First-principles data

| compound | case | theory | remark | nuclear quadrupole coupling constant C_Q of ¹⁷O [MHz] |
|---|---|---|---|---|
| InGaZnO4 (amorphous, low density, 5.53 g/cm³) | O atom (bonded to 1 Ga and 2 Zn at 1.77 to 1.94 Å), defect-free, melt-quenched sample 4 | r2SCAN with semicore states | such values missed their lab check; a learned potential made the glass; the sign means little, as η is near 1 | 5.36 |